Simulation summary

orthorhombic TiTaAgAl (space group Pmmm, No. 47) | rMS-RPBEl | enthalpy of formation -0.09 eV per atom
rhombohedral RbBiS2 (space group R-3m, No. 166) | WC | enthalpy of formation -0.82 eV per atom
orthorhombic MgRhPtAu (space group Pmmm, No. 47) | PET-MAD-S 1.6 (machine-learned potential) | enthalpy of formation -0.41 eV per atom
hexagonal BaSrZn4 (space group P6/mmm, No. 191) | r2SCAN | enthalpy of formation -0.22 eV per atom
tetragonal IrGaO4 (space group I4_1md, No. 109) | PBEsol | enthalpy of formation -1.28 eV per atom
monoclinic Cs2H2SSe (space group Pm, No. 6) | SevenNet-l3i5 (machine-learned potential) (remark: doubtful: it relaxed to a cell whose proportions differ from the given one's by over 8%) | enthalpy of formation -0.75 eV per atom
tetragonal HfCu2Zn (space group P4/mmm, No. 123) | r2SCAN | enthalpy of formation 0.01 eV per atom
monoclinic RbKPb2S3 (space group Cm, No. 8) | HSE06 | enthalpy of formation -0.79 eV per atom
cubic VW (space group Fd-3m, No. 227) | RPA@r2SCAN | enthalpy of formation -0.06 eV per atom
MgZn5S4Te2 (space group P3m1) | r2SCAN+SOC (remark: doubtful: it includes the strain energy of another functional's geometry) | enthalpy of formation -0.83 eV per atom
triclinic GaSc3AlN5 (space group P1, No. 1) | HSE06 | enthalpy of formation -1.39 eV per atom
monoclinic HgPb2Cl4 (space group C2/m, No. 12) | LDA (remark: doubtful: it includes the strain energy of another functional's geometry) | enthalpy of formation -0.98 eV per atom